## MoPd$_{5}$ [Cmmm, orthorhombic]
r2SCAN+SOC results
V/N: 14.9 Å³ per atom

## LuScC$_{3}$N$_{6}$ [R3, rhombohedral]
HSE12s results
V/N: 14.4 Å³ per atom

## Au5Zn2Al2 [C2/m], (010) surface, 4.4 Å film
r2SCAN results
average nearest-neighbor distance: 2.637 Å
vertical distance between the film's topmost and bottommost nuclei: 2.357 Å
shortest interatomic distance: 2.623 Å

## CsRbTlBi, (010) film, with a thickness of about 9 Å, orientation given in the ordered crystal's own axes
PBEsol results
a-axis lattice constant: 4.777 Å
b lattice parameter: 11.46 Å
average nearest-neighbor distance: 3.361 Å
geometric thickness (center to center of the outermost atoms): 7.335 Å

## MoRh$_{3}$Zn$_{2}$(110) surface [P4/mmm, tetragonal], d$_{slab}$ = 8.0 Å
HSE06 results
E$_{vac}$ − E$_{F}$: 4.74 eV

## CsRbAuP [P2$_{1}$/m, monoclinic], neutral H interstitial, 32 atoms/cell
PBEsol results
remark: doubtful
net magnetic moment of the simulation cell (spin only): 0.499 μ_B
maximum site-projected spin moment: 0.017 μ_B

## Nb$_{2}$CSe$_{2}$ [P$\bar{3}$m1, trigonal]
r2SCAN results
remark: doubtful: it includes the strain energy of another functional's geometry
enthalpy of formation: -0.93 eV atom⁻¹

## Co$_{5}$Ni [Pm, monoclinic]
WC results
N(E) within ~0.4 eV of E$_{F}$: 0.985 states/eV per atom
spin polarisation near the Fermi level: -53.15 %
maximum site-projected spin moment: 1.672 μ_B

## hexagonal perovskite RbCoCl$_{3}$(11$\bar{2}$0) surface [P6$_{3}$/mmc, hexagonal], d$_{slab}$ = 13.8 Å
r2SCAN+rVV10 results
remark: doubtful: the run may have ended in a false, metastable or unconverged electronic or spin state
ionization energy: 5.72 eV

## GaAl4N5 [I4/m], Hg substituting for Ga, 1 in 4
r2SCAN+rVV10 results
remark: doubtful: the moment doesn't fit the electron count, so bands are partly filled on this k-mesh
net magnetic moment of the simulation cell (spin only): 0.852 μ_B
maximum site-projected spin moment: 0.160 μ_B

## langasite Ba$_{3}$Fe$_{3}$Si$_{2}$TaO$_{14}$, neutral missing Ba atom, 46 atoms/cell
BEEF-vdW results
remark: not the ground state
net magnetic moment of the simulation cell (spin only): 28 μ_B
maximum site-projected spin moment: 3.901 μ_B

## Zn$_{7}$Se$_{5}$Te$_{2}$ [R3m, rhombohedral], neutral Li interstitial, supercell size: 42 atoms, reference: pure elements
vdW-DF-C09 results
remark: doubtful: it includes the strain energy of another functional's geometry
defect formation energy: 0.27 eV